DFT results

formula & case & theory & remark & angle of its flight from the normal (as the HfS2 comes clear) [degrees] & kinetic energy of its lateral motion (as the HfS2 comes clear) [eV] & kinetic energy of its rotation and vibration (as the HfS2 comes clear) [eV] & kinetic energy of the slab (as the HfS2 comes clear) [eV] & largest displacement in the slab (as the HfS2 comes clear) [Å] \\
\hline
monoclinic HfO$_2$($\bar{1}$11) with oxygen replaced by sulfur at 5.3 per nm², starting from the clean surface & recoil ejection of HfS from the surface, kick along the outward normal to the group HfS as a whole with ligands that it shared with its neighbours, which has 3 Hf-O, 2 Hf-S and 1 S-Hf bonds to the surface and whose Hf lies 1.44 Å below the highest atom, 1.31 nm² cell at 0 K, one trajectory after a recoil of 19.02 eV & r2SCAN molecular dynamics & may be off, as the trajectory didn't conserve energy well & 39 & 0.46 & 0.82 & 2.98 & 1.20 \\